According to HSE06, Ca₃NiO₆Ti (space group R3̄c, rhombohedral) has a calculated bandgap of 4.53 eV.

According to HSE06, Sr3Pd3Ga2Sn (space group Amm2) has a calculated bandgap of 0.00 eV.

At the HISS level, BiCrSe₂ (space group R3̄m, rhombohedral) shows a calculated bandgap of 0.00 eV.

According to HSE12s, Cl (space group Pbca, orthorhombic) (at 6 GPa) has a calculated bandgap of 3.61 eV.

According to r2SCANh, AgCa₂Cl₆Li (space group R3, rhombohedral) (-1% biaxial strain in the (0001) plane) has a calculated bandgap of 5.12 eV.

According to HSE06, Pb₂S₃Sn₂Te (space group Pmm2, orthorhombic) (-3.6% uniaxial strain along [100]) (remark: doubtful) has a calculated bandgap of 0.16 eV.

At the PBEsol level, CoFeBi2O8 (space group Cmmm) (+2.25% biaxial strain in the (100) plane, other dimensions held) shows a calculated bandgap of 0.00 eV.

According to rVV10, CH₃N₃O₂S (space group P1̄, triclinic) has a calculated bandgap of 3.80 eV.

According to HSE12, FePdSb (space group P4/nmm) (spins up-up-down-down) has a calculated bandgap of 0.00 eV.

According to HSE06, Mg₇S₅Se₂ (space group R3̄m, rhombohedral) (-2.4% biaxial strain in the (0001) plane, other dimensions held) has a calculated bandgap of 2.84 eV.

According to DD-RSH-CAM, ZnSn3O4 (space group I4mm) has a calculated bandgap of 2.05 eV.

According to HSEsol, Br₅ClCrCs₂ (space group I4mm, tetragonal) (spins alternating (101) planes) has a calculated bandgap of 0.00 eV.

According to sX-LDA, BaPdAs (space group P-6m2) has a calculated bandgap of 0.00 eV.

According to LAK, CsAgS3 (space group C2/c) (+2% biaxial strain in the (001) plane) has a calculated bandgap of 1.90 eV.

According to HSE06, In7N3P3As (space group Imm2) has a calculated bandgap of 0.00 eV.

At the HSE03 level, Mo₃Pd₂ (space group I4/mmm, tetragonal) shows a calculated bandgap of 0.00 eV.

At the BEEF-vdW level, S₂SeTe₃Zn₆ (space group P1, triclinic) shows a calculated bandgap of 1.19 eV.

According to HSE12, MgV2ZrO6 (space group R3) (spins alternating (10-10) planes) has a calculated bandgap of 3.66 eV.

According to HSE06, TaNiGe (space group Pnma) has a calculated bandgap of 0.00 eV.

According to HSE06, Mg₈SeTe₇ (space group Fmm2, orthorhombic) (+1.5% biaxial strain in the (100) plane, other dimensions held) has a calculated bandgap of 2.96 eV.

According to HSE06, AlPt₂SiZn₄ (space group P6̄m2, hexagonal) has a calculated bandgap of 0.00 eV.

In experiments on unstrained Sb2Se3 (orthorhombic, Pnma), the band gap is 1.2 eV. At the HSE06+D3 level, antimonselite (Sb₂Se₃) (+4.5% shear strain between [001] and [010]) shows a calculated bandgap of 1.44 eV.

When unstrained InSe (phase not stated) is measured, the band gap is 1.25 eV. According to MVS, InSe (space group I4/mmm, tetragonal) (-3% biaxial strain in the (110) plane) has a calculated bandgap of 0.60 eV.

According to LDA, Bi2InSe4Cl (space group C2/m) has a calculated bandgap of 0.83 eV.

At the SOGGA11 level, AgMg₄PdPt₂ (space group R3̄m, rhombohedral) shows a calculated bandgap of 0.00 eV.

According to PBEsol, Pt₄Sc₅Zn (space group P4/mmm, tetragonal) has a calculated bandgap of 0.00 eV.

At the WC level, CaCuGa₂Pd (space group I4̄m2, tetragonal) (at 10 GPa) shows a calculated bandgap of 0.00 eV.

At the HSE06 level, Mg₅Zn₃ (space group Cmmm, orthorhombic) shows a calculated bandgap of 0.00 eV.

At the HSE06 level, As₄BeMgPbSn (space group C2, monoclinic) shows a calculated bandgap of 0.66 eV.

At the HSE06 level, Ge₂HfO₈Si (space group C2/m, monoclinic) (C2/m order with 33% unlike pairs) shows a calculated bandgap of 3.52 eV.

At the GW (G0W0 from HSE06) level, K3Ag3SbAs (space group R3m) shows a calculated bandgap of 2.05 eV.

At the GW (G0W0 from r2SCAN) level, Rb₃Te₄V (space group I4̄3m, cubic) shows a calculated bandgap of 2.27 eV.